We ran r²SCAN+rVV10 on a vacuum-separated Hf0.5Zr0.5O2 (101) slab containing 6 cation planes and constructed from the non-centrosymmetric orthorhombic structure (space group Pca2_1) (polar axis c, Hf and Zr in alternate planes, 1×2 cell, with 1 × (O²⁻ added on the positive face and O²⁻ taken off on the negative face) per 74 Å² cell) (remark: not checked against measurements) and found that its surface energy (mean of both faces) is 2.04 J/m2, its energy relative to the bulk monoclinic (P21/c) phase is 820.3 meV per cation, its energy of the crystal that it was cut from relative to the bulk monoclinic (P21/c) phase is 38.7 meV per cation, its energy change from the bare film (per pair of charges put on the faces, negative if favorable) is -0.945 eV, its vacuum level at the polarization's positive face minus that at its negative face is 0.58 eV and its change in ionisation energy from the bare film (from the bulk band edge, mean of both faces) is -0.19 eV.
When the reaction MoO2ClI(g) + e⁻ → MoOClI⁺(g) + O⁻(g) + e⁻ is calculated with CCSD(T)//ωB97X-D3(BJ) (remark: not checked against measurements; some of this molecule's thresholds have a large triples correction), the thermochemical threshold energy at 0 K is 13.58 eV.
When gaseous SbCl2Br (name: bromodichloroantimony) is calculated with ωB97X-D3(BJ), the zero-point energy is 0.088 eV.
We ran DFT-r2SCAN on C segregant at the N-terminated Cu(111)/TiN(111) coincidence interface (one solute atom per 0.66 nm², matched at 4:3 surface cells, rotated by 30°, TiN strained by -2.4% and -2.4%) (remark: this method missed its lab check; an idealized interface, with no sites tried inside the TiN) and found that its Rice-Wang change in the work of separation per solute atom (negative if embrittling) (solute on the Cu fracture surface) is -0.22 eV and its change in the work of separation per area (solute on the Cu fracture surface) is -0.05 J/m².
When one CO2 molecule in hydrogenated amorphous silicon carbon nitride (SiCN:H) with 21 at.% H (model composition Si46N32C26H28) (at one cell's bottleneck, centred 1.41 Å from the nearest atom of the undisturbed glass, closest contact C to H 1.91 Å, at the transition state) is calculated with r²SCAN+rVV10 (remark: the glass is a bond-switching model; for the intact gas, which may also react with the glass; the gas reacts beyond the saddle), the harmonic wavenumber of the guest with the glass held still (highest mode) is 2360 cm-1, the harmonic wavenumber of the guest with the glass held still (2nd highest mode) is 1310 cm-1, the harmonic wavenumber of the guest with the glass held still (3rd highest mode) is 530 cm-1, the harmonic wavenumber of the guest with the glass held still (4th highest mode) is 470 cm-1, the harmonic wavenumber of the guest with the glass held still (5th highest mode) is 340 cm-1 and the harmonic wavenumber of the guest with the glass held still (6th highest mode) is 330 cm-1.
We ran RPBE + transition-state theory with a kT/h prefactor on a C dangling bond back-bonded to three Si atoms near the SiO2/4H-SiC(11-20) interface (0.8 Å into the 4H-SiC from interface 2, total charge 0, reaction: C• + H2 → C-H + H) (remark: one path at one site in one model; the same calculation in HSE06 missed its lab check) and found that its log10 of the zero-point-corrected forward rate per second (at 125 °C) is 2.6, its log10 of the zero-point-corrected forward rate per second (at 400 °C) is 7.0, its log10 of the zero-point-corrected reverse rate per second (at 125 °C) is 7.1 and its log10 of the zero-point-corrected reverse rate per second (at 400 °C) is 9.7.
We ran DFT-r2SCAN on interstitial Si in 4H-SiC (P63mc) (4H polytype, charge -2, C1 symmetry, local vibrational mode: the 3rd highest of 4 found about its light atoms, in a phonon gap) (remark: further local modes may be missing) and found that its share of the mode's kinetic energy (on a C 1.82 Å from the defect's Si) is 0.26, its share of the mode's kinetic energy (on a C 1.89 Å from the defect's Si) is 0.12, its share of the mode's kinetic energy (on the defect's Si) is 0.11, its share of the mode's kinetic energy (on a nearby C, the higher in share of 2 such) is 0.11, its share of the mode's kinetic energy (on a Si 2.03 Å from the defect's Si) is 0.07 and its share of the mode's kinetic energy (on a Si 2.36 Å from the defect's Si) is 0.04.
When off-center F on Al's site in Al3Zr (I4/mmm) (the 4c Al site, D023 structure) is calculated with r²SCAN + defect scattering theory (remark: not checked against measurements), the residual resistivity in the dilute limit (averaged over directions) is 38.6 μΩ cm per at.%, the residual resistivity in the dilute limit (along a) is 24.2 μΩ cm per at.% and the residual resistivity in the dilute limit (along c) is 67.3 μΩ cm per at.%.
When a surface Al atom (bonded to 6 Ni and 4 Al, and to O of the adsorbate; level with the adsorbate-free surface's top heavy atom; one of 2 alike) beside reacted N2O (split into N2 (on Ni) and O (on Al and Ni)) on bare NiAl(110) (coverage 1.08 per nm²) is calculated with PBEsol ΔSCF on r²SCAN+rVV10 geometries (remark: its lab check passed, but had no case like this; other products may be lower), the core-level Al 2p3/2 binding-energy shift (relative to the substrate's own line) is 0.35 eV.
We ran DFT-r2SCAN on an In atom (bonded to 5 O; to 6 O without the defect; 2.56 Å from the defect) at an O vacancy (charge +2; the missing O was bonded to 4 In; nearest metals In at 2.3 Å, In at 2.4 Å, In at 2.5 Å, In at 2.6 Å and In at 3.6 Å) in amorphous mixed oxide of indium, gallium and zinc in the atomic proportions 3:1:1 (remark: such values missed their lab check, which had only other elements; a learned potential made the glass) and found that its quadrupole coupling C_Q of ¹¹⁵In is -221 MHz and its field-gradient asymmetry η is 0.23.
We ran DFT-HSE06 on an O vacancy in amorphous In-Zn oxide (In:Zn = 5:1) (mean over 3 sites with 3 In + 1 Zn around the O site, Fermi level at the conduction band minimum, against ½O2) (remark: a learned potential made the glass; not checked against measurements) and found that its formation energy (charge +2) is 1.66 eV.
We ran HSE06 on r²SCAN geometries on a Ga atom (bonded to 4 O and 1 H; to 4 O without the defect; 2.14 Å from the defect) at interstitial H (charge -1; as H on metal; nearest metals In at 1.9 Å, Zn at 2.1 Å, Ga at 2.1 Å, Zn at 2.3 Å and In at 3.1 Å) in InGaZnO4 with an amorphous structure (remark: such values missed their lab check; a learned potential made the glass; usually not the lowest form at this charge) and found that its quadrupole coupling C_Q of ⁷¹Ga is 18.9 MHz.